First-principles data

With r2SCAN meta-GGA, we obtain for Sc5ZrN4 in C2/m a shear modulus μ of 99 GPa and a Young modulus of 244 GPa.

Calculations on a (2-10)-oriented Sr6Nb2O11 surface in #1 with r2SCAN meta-GGA yield a surface energy per unit area of 1.02 J/m^2.